Simulation summary

| Crystal | Case | Functional | Remark | Result |
|---|---|---|---|---|
| amorphous InGaZnO4 | O atom (neighbours Ga at 1.86 Å (which has 4 O), Zn at 1.99 Å (4 O), In at 2.14 Å (6 O); 2.71 Å from the defect) at an O vacancy (charge 0; the missing O was bonded to 3 In and 1 Zn; nearest metals In at 1.5 Å, In at 2.0 Å, In at 2.4 Å, Zn at 2.5 Å and Zn at 3.1 Å) | r2SCAN ΔSCF | not checked against measurements; a learned potential made the glass | core-level O 1s binding-energy shift (relative to its element's mean in the defect-free film) 0.11 eV |
| silylated SiO2 (α-cristobalite, (101) face) with 2.4 –OSi(CH₃)₃ and 2.4 residual OH per nm² | O atom (in a molecule with no bond to the surface; bonded to H and C; donating an H bond to O) of intact adsorbed HCOOH, at a coverage of 0.61/nm² | PBEsol ΔSCF on r2SCAN+rVV10 geometries | not checked against measurements; one of several forms of this termination; at best metastable, as a reacted form is lower | core-level O 1s binding-energy shift (relative to O bonded to H and C in gaseous HCOOH) -1.94 eV |